Simulation summary

At the optB88-vdW//rev-vdW-DF2 level, CHNH2 adsorbed on Mo/Si-terminated tetragonal MoSi2(110) (remark: the same calculation in rev-vdW-DF2 missed its lab check) shows a ΔE_form with CH4, NH3 and H2 gases as the energy reference of 0.85 eV.